| Formula | Case | Functional | Remark | Result |
|---|---|---|---|---|
| an isolated pair of neutral Ti and Ag atoms | lowest electronic state found, head-on collision, by centre-of-mass energy | scalar-relativistic ωB97M-V | not checked against measurements | classical turning point at 1000 eV 0.599 Å; classical turning point at 3000 eV 0.4125 Å |
| an isolated pair of neutral N and V atoms | lowest electronic state found, head-on collision, by centre-of-mass energy | scalar-relativistic r²SCAN | not checked against measurements | classical turning point at 300 eV 0.541 Å; classical turning point at 1000 eV 0.3473 Å; classical turning point at 3000 eV 0.2142 Å |
| an isolated pair of neutral Mg and Zn atoms | lowest electronic state found, head-on collision, by centre-of-mass energy | scalar-relativistic ωB97M-V | not checked against measurements | classical turning point at 1000 eV 0.446 Å; classical turning point at 3000 eV 0.2946 Å |
| an isolated pair of neutral Xe and Ta atoms | lowest electronic state found, head-on collision, by centre-of-mass energy | scalar-relativistic MP2 | not checked against measurements; lacks spin-orbit coupling, which matters here | classical turning point at 1 eV 2.486 Å; classical turning point at 3 eV 2.194 Å; classical turning point at 10 eV 1.891 Å; classical turning point at 30 eV 1.604 Å; classical turning point at 100 eV 1.285 Å |
| H + Ir system (two neutral atoms in free space) | energies in the center-of-mass system, collision at zero impact parameter, lowest state found | scalar-relativistic PBE0 | not checked against measurements | classical turning point at 300 eV 0.3732 Å; classical turning point at 1000 eV 0.2244 Å; classical turning point at 3000 eV 0.1307 Å |
| an isolated pair of neutral K and Re atoms | lowest electronic state found, head-on collision, by centre-of-mass energy | scalar-relativistic Hartree-Fock | not checked against measurements | classical turning point at 300 eV 0.848 Å; classical turning point at 1000 eV 0.610 Å; classical turning point at 3000 eV 0.432 Å |
| Ti + Rh system (two neutral atoms in free space) | energies in the center-of-mass system, collision at zero impact parameter, lowest state found | scalar-relativistic r²SCAN | not checked against measurements | classical turning point at 300 eV 0.799 Å; classical turning point at 1000 eV 0.591 Å; classical turning point at 3000 eV 0.407 Å |
| Ar + Bi system (two neutral atoms in free space) | energies in the center-of-mass system, collision at zero impact parameter, lowest state found | scalar-relativistic CCSD(T) | not checked against measurements; lacks spin-orbit coupling, which matters here | classical turning point at 1 eV 2.706 Å; classical turning point at 3 eV 2.258 Å; classical turning point at 10 eV 1.831 Å; classical turning point at 30 eV 1.513 Å; classical turning point at 100 eV 1.178 Å |
| He + Re system (two neutral atoms in free space) | energies in the center-of-mass system, collision at zero impact parameter, lowest state found | scalar-relativistic CCSD(T) | not checked against measurements; lacks spin-orbit coupling, which matters here | classical turning point at 1 eV 1.992 Å; classical turning point at 3 eV 1.547 Å; classical turning point at 10 eV 1.167 Å; classical turning point at 30 eV 0.917 Å; classical turning point at 100 eV 0.666 Å |
| an isolated pair of neutral Na and Hg atoms | lowest electronic state found, head-on collision, by centre-of-mass energy | scalar-relativistic CCSD(T) | not checked against measurements | classical turning point at 1000 eV 0.548 Å |
| Se + Ru system (two neutral atoms in free space) | energies in the center-of-mass system, collision at zero impact parameter, lowest state found | scalar-relativistic MP2 | not checked against measurements; far from CCSD(T), as second order isn't enough | classical turning point at 1 eV 1.698 Å; classical turning point at 3 eV 1.641 Å; classical turning point at 10 eV 1.515 Å |
| K + Sr system (two neutral atoms in free space) | energies in the center-of-mass system, collision at zero impact parameter, lowest state found | scalar-relativistic PBE0 | not checked against measurements | classical turning point at 1000 eV 0.549 Å; classical turning point at 3000 eV 0.3766 Å |
| H + Br system (two neutral atoms in free space) | energies in the center-of-mass system, collision at zero impact parameter, lowest state found | scalar-relativistic ωB97M-V | not checked against measurements | classical turning point at 1000 eV 0.1702 Å; classical turning point at 3000 eV 0.0887 Å |
| Zn + Sn system (two neutral atoms in free space) | energies in the center-of-mass system, collision at zero impact parameter, lowest state found | scalar-relativistic ωB97M-V | not checked against measurements | classical turning point at 1000 eV 0.631 Å; classical turning point at 3000 eV 0.4554 Å |
| Cd + Cs system (two neutral atoms in free space) | energies in the center-of-mass system, collision at zero impact parameter, lowest state found | scalar-relativistic PBE0 | not checked against measurements | classical turning point at 1 eV 2.840 Å; classical turning point at 3 eV 2.379 Å; classical turning point at 10 eV 1.938 Å; classical turning point at 30 eV 1.592 Å; classical turning point at 100 eV 1.260 Å; classical turning point at 300 eV 1.000 Å |
| an isolated pair of neutral Sr and I atoms | lowest electronic state found, head-on collision, by centre-of-mass energy | scalar-relativistic Hartree-Fock | not checked against measurements | classical turning point at 1000 eV 0.704 Å; classical turning point at 3000 eV 0.4948 Å |